Computed values

- diamond-cubic Ge (111) surface (Fd-3m), H-capped slab of thickness 13.3 Å: r2SCAN meta-GGA (remark: doubtful: it includes the strain energy of another functional's geometry) E_surf with the bulk solid and H2 molecules as reference states 0.291 J/m^2
- SiGe (11-20) surface (P-3m1), H-capped slab of thickness 7.9 Å: GGA-PBE E_surf with the bulk solid and H2 molecules as reference states 0.225 J/m^2
- 3C-SiC (110) surface, H-capped slab of thickness 18.6 Å: vdW-DF (remark: doubtful: it includes the strain energy of another functional's geometry) E_surf with the bulk solid and H2 molecules as reference states -0.051 J/m^2
- diamond cubic Si (001) surface (Fd-3m), H-capped slab of thickness 8.2 Å: WC (remark: doubtful: it includes the strain energy of another functional's geometry) E_surf with the bulk solid and H2 molecules as reference states 0.477 J/m^2